Computed values

When HgPbSe<sub>2</sub> in P-4m2 is calculated with GAM, the volume per atom is 38 Å^3/atom.
When HK in Pm-3m (on the lattice of RbH) is calculated with LDA, the calculated bandgap is 1.6 eV.
When Ga<sub>4</sub>Se<sub>3</sub>Te<sub>3</sub> in Cm is calculated with rVV10 (remark: doubtful: it relaxed to a cell whose proportions differ from the given one's by over 8%), the electron effective mass m* is 0.32 m₀.
When NbW3 in P4/mmm is calculated with PBEsol, the θ<sub>D</sub> from elastic constants is 367.0 K.
We ran HSE06 on ZrSi2C3 in Imm2 (+3% uniaxial strain along [010]) and found that its volume per atom is 12 Å^3/atom.
We ran HSE06+D3 on HOF in P212121 and found that its calculated E<sub>g</sub> (direct) is 6.446 eV.
When BaLa<sub>2</sub>O<sub>6</sub>Sn in R3 (+1.5% uniaxial strain along [0001]) is calculated with r2SCAN, the lowest q = 0 optical phonon frequency ν<sub>opt</sub> (minus sign if imaginary) is 78.43 cm-1, the average electronic part of the relative permittivity is 4.001, the polarization-averaged long-wavelength refractive index is 2.000 and the birefringence (n<sub>e</sub> − n<sub>o</sub>) is -0.064.
When Ca<sub>4</sub>ClIN<sub>2</sub> in R-3m is calculated with LDA, the m<sub>h</sub>* (harmonic average over directions) is 0.502 m₀.
We ran LDA on CdKNaSe<sub>2</sub> in I-4m2 (remark: doubtful: it includes the strain energy of another functional's geometry) and found that its formation energy per atom is -0.9 eV/atom.
We ran r2SCAN on La3BiAs2 in Immm and found that its density is 6.683 g cm⁻³, its nearest-neighbor distance averaged over all atoms is 3.109 angstrom, its a-axis length is 4.470 angstrom, its cell length b is 6.385 angstrom, its length of lattice vector c is 13.51 angstrom and its mean bond length between the Bi site and its 6 nearest neighbours is 3.256 angstrom.
We ran rVV10 on Al2S2IBr in Cm (+3.6% shear strain between [010] and [100]) and found that its calculated E<sub>g</sub> (direct) is 1.706 eV.
We ran r2SCAN on AsGa<sub>3</sub>InN<sub>3</sub> in Cm and found that its lowest q = 0 optical phonon frequency ν<sub>opt</sub> (minus sign if imaginary) is 79.48 cm-1.